First-principles data

PBEsol ΔSCF on r2SCAN+rVV10 geometries run on hydroxyl-terminated MgO(111) with 13.1 bridging OH groups per square nanometer, surface Mg atom (bonded to 5 O, and to O of the adsorbate; 1.1 Å below the adsorbate-free surface's top heavy atom; one of 3 alike) beside reacted atomic O (turned into HO2 (with OH from the slab, on Mg)), at a coverage of 1.09/nm² (remark: its calibration, in a metal, may not carry over; other products may be lower) finished: core-level Mg 2p3/2 binding energy (from the vacuum level of the adsorbate-free surface, calibrated to one measured line) = 51.44 eV